Calculated properties

According to harmonic transition-state theory on rev-vdW-DF2, bond scission in adsorbed SiCl2I2 yielding SiCl2I* + I* on the Si/Ti-terminated (131) plane of the C54 polymorph of TiSi2 (Miller indices for a < b < c) (remark: this method missed its lab check on barriers; it probably has a faster way to split) has a log10 of the backward rate constant in s⁻¹ (300 °C, per site at unit coverages) of 0.7 and a log10 of the reaction probability per collision from the gas (300 °C) of 0.0.